Calculated properties

Within GFN1-xTB (tight binding), ZrSi5N8 [F-43m] is found to have a Poisson's ratio (Hill average) of 0.300, a longitudinal speed of sound in a polycrystal of 9.050 km/s, a transverse speed of sound in a polycrystal of 4.835 km/s and an elastic Debye temperature of 755.6 K.
Within PBEsol, TiTaFeCo [F-43m] is found to have a Poisson's ratio (Hill average) of 0.352, a longitudinal speed of sound in a polycrystal of 5.351 km/s, a transverse speed of sound in a polycrystal of 2.556 km/s and an elastic Debye temperature of 361.5 K.
Within PBEsol, ordered Cd0.4Hg0.4Zn0.2Te [I-4m2] is found to have a Poisson's ratio (Hill average) of 0.343, a longitudinal speed of sound in a polycrystal of 3.078 km/s, a transverse speed of sound in a polycrystal of 1.504 km/s and an elastic Debye temperature of 156.7 K.
CaInCl6 [Fm-3m] was studied in LDA, where its Poisson's ratio (Hill average) equals 0.385.